V3SnAg2S6 (space group P-62m, hexagonal) by r2SCAN (remark: With all its spins parallel, the crystal lies 4.5 meV per spin above this order in r2SCAN, which is far less than in the model. So its spins don't follow the model, and none of these values can be relied on) → Weiss temperature -68 K
SnCoMgO4 (space group Imma, orthorhombic) by r2SCAN+U → C11 230 GPa, C12 80.4 GPa, C13 121 GPa, C22 299 GPa, C23 123 GPa, C33 208 GPa
Pt6RhMn (space group Fm-3m, cubic) by r2SCAN → bandgap calculated with spin–orbit coupling (SOC) 0.00 eV
MoBa3N3 (space group P63/m, hexagonal) by r2SCAN+rVV10 → EFG V_zz (Ba) 6.38 ×10²¹ V/m², η of the EFG at Ba 0.19, absolute value of eQV_zz/h at the barium nucleus 36.4 MHz, max. NQR freq. (Ba) 18.3 MHz, EFG V_zz (Mo) 30.2 ×10²¹ V/m², η of the EFG at Mo 0.00